Simulation summary

r²SCAN+rVV10 run on (001)-oriented polar orthorhombic Hf0.5Zr0.5O2 (space group Pca2_1) between short-circuited (110)-oriented molybdenum electrodes, 8 cation planes thick, ordered alloy, bcc Mo strained to fit the film, single domain, polarization counted from cubic fluorite, with In in place of all the outermost cations and 1/2 O removed for each outermost cation at its top interface, polarized away from the top interface, at the interface that the polarization points toward (remark: not checked against measurements; an interface reacted; the film reconstructed here) finished: interfacial O–Mo contact density (O in the film, Mo in the electrode) = 12.6 per nm², d_min(O_film–Mo_electrode) = 2.09 Å, mean contact distance d(O_film–Mo_electrode) = 2.21 Å, interfacial Hf–Mo contact density (Hf in the film, Mo in the electrode) = 12.6 per nm², d_min(Hf_film–Mo_electrode) = 2.82 Å, mean contact distance d(Hf_film–Mo_electrode) = 3.30 Å
r²SCAN+rVV10 run on a shorted capacitor of polar (Pca21) ZrO2 (001) between Mo(110) electrodes, 8 cation planes thick, bcc Mo strained to fit the film, abrupt single-domain model, polarization counted from cubic fluorite, with 1/2 O added for each outermost cation at its top interface, polarized away from the top interface, at the interface that the polarization points away from (remark: not checked against measurements) finished: interfacial O–Mo contact density (O in the film, Mo in the electrode) = 27.5 per nm², d_min(O_film–Mo_electrode) = 2.06 Å, mean contact distance d(O_film–Mo_electrode) = 2.17 Å, interfacial Zr–Mo contact density (Zr in the film, Mo in the electrode) = 22.5 per nm², d_min(Zr_film–Mo_electrode) = 3.03 Å, mean contact distance d(Zr_film–Mo_electrode) = 3.53 Å